Computed values

[rev-vdW-DF2] CrPCl in P3m1, trigonal, two-dimensional crystal, 1-layer slab: magnetic moment = 0.67 μB per atom
[DFT-PBEsol] Heusler Co2MnGa in Fm-3m, (110) surface, 6.0 Å film: magnetic moment = 1.14 μB per atom
[PW91] diamond cubic Sn(111) slab, H-terminated 11.3 Å slab: work function = 4.61 eV
[DFT-PBE] Li2BiNbO6 in R3, rhombohedral: volume = 11.6 Å³ per atom
[DFT-r2SCAN] WSiC2 in P3m1, trigonal, neutral V(W) defect (site 2 of 3), 48-atom supercell, elemental reference states: formation energy = 2.40 eV
[DFT-r2SCAN] AlTaTe4, two-dimensional crystal: work function = 4.94 eV
[DFT (LDA)] ZrS2 in P-3m1, sheet, 5 layers: electron affinity = 5.68 eV
[DFT-PBE] LaSi(100) slab in Cmcm, orthorhombic, 11.5 Å slab: mean distance to the nearest neighbour = 2.778 Å, distance between the film's outermost nuclei = 8.964 Å, shortest distance between two atoms = 2.402 Å
[DFT (LDA)] ordered Sn1.5Si1.5N4 in P-6, hexagonal, neutral V(N) defect (next to 3 Sn), cell size N_atoms = 28 (remark: doubtful): net spin moment of the cell = 1 μB, largest spin moment on one atom = 0.201 μB
[DFT-r2SCAN] wurtzite CdTe, neutral V(Te) defect, cell size N_atoms = 36: mean outward shift of the defect site's first shell of neighbours = -0.335 Å, largest shift of a host atom = 0.750 Å
[DFT (LDA)] ScZnAlO4 in R3m, rhombohedral, Ti(Sc) defect, 1-in-4 replacement: net spin moment of the cell = 0.968 μB, largest spin moment on one atom = 0.715 μB
[DFT-r2SCAN] Na3ScCl6 in P21/c, (010) surface, 10.8 Å film: ionization energy = 7.38 eV